| Compound | Symmetry | System | Method | Result |
|---|---|---|---|---|
| WVGe2Si2 | P4/mmm | +2% biaxial strain in the (001) plane, other dimensions held | r2SCAN meta-GGA | density of electronic states g(E) within roughly 0.2 eV on either side of the Fermi level 0.340 states/eV per atom; energy difference ΔE with respect to the unstrained lattice 14.24 meV atom⁻¹; average in-plane stress (tensile positive) 8.101 GPa |
| ZrTiNbN3 | Imm2 | +1.6% biaxial strain in the (001) plane, other dimensions held | DFT (PBE) | density of electronic states g(E) within roughly 0.2 eV on either side of the Fermi level 0.427 states/eV per atom; average in-plane stress (tensile positive) 9.437 GPa |
| NiRuFe2 | P2/m | on the lattice of Fe2CoNi | SCAN | density of electronic states g(E) within roughly 0.2 eV on either side of the Fermi level 0.889 states/eV per atom; mean magnitude of the group velocity on the Fermi surface 3.138 10⁵ m/s; electron spin polarization in an energy window around EF -10.43 %; largest atomic spin magnetic moment 2.758 μ_B |
| TaNb2HfC4 | R3m | - | LDA (VWN) | density of electronic states g(E) within roughly 0.2 eV on either side of the Fermi level 0.310 states/eV per atom |
| NiPdSi2 | P4mm | - | DFT (PBEsol) | density of electronic states g(E) within roughly 0.2 eV on either side of the Fermi level 0.284 states/eV per atom; mean magnitude of the group velocity on the Fermi surface 6.248 10⁵ m/s; Voigt–Reuss–Hill shear modulus 42.95 GPa; polycrystalline Young's modulus (Hill) 119.3 GPa; elastic stiffness constant C11 189.1 GPa; elastic stiffness constant C12 186.9 GPa |
| Ga4Al | P4/nbm | on the lattice of InGa4 | AM05 | density of electronic states g(E) within roughly 0.2 eV on either side of the Fermi level 0.416 states/eV per atom |
| Ti2NbTa2C5 | R3m | - | r2SCAN meta-GGA | density of electronic states g(E) within roughly 0.2 eV on either side of the Fermi level 0.285 states/eV per atom |
| Hf2Ti2TaN5 | R3m | - | DFT (PBE) | density of electronic states g(E) within roughly 0.2 eV on either side of the Fermi level 0.361 states/eV per atom |
| WTaC2 | R-3m | -4.5% biaxial strain in the (10-10) plane | DFT (PBE) | density of electronic states g(E) within roughly 0.2 eV on either side of the Fermi level 0.392 states/eV per atom; mean magnitude of the group velocity on the Fermi surface 6.955 10⁵ m/s; energy difference ΔE with respect to the unstrained lattice 94.60 meV atom⁻¹; average in-plane stress (tensile positive) -32.08 GPa |
| RbMnTe2 | I-4m2 | +3% biaxial strain in the (100) plane | DFT-LDA | density of electronic states g(E) within roughly 0.2 eV on either side of the Fermi level 0.454 states/eV per atom; mean magnitude of the group velocity on the Fermi surface 3.521 10⁵ m/s; electron spin polarization in an energy window around EF 99.89 %; largest atomic spin magnetic moment 3.742 μ_B |
| Nb2Zr2HfN5 | I4mm | at 20 GPa | BLYP | density of electronic states g(E) within roughly 0.2 eV on either side of the Fermi level 0.353 states/eV per atom |
| β-ZnNi | Pm-3m | - | DFT-LDA | density of electronic states g(E) within roughly 0.2 eV on either side of the Fermi level 0.554 states/eV per atom; mean magnitude of the group velocity on the Fermi surface 4.732 10⁵ m/s |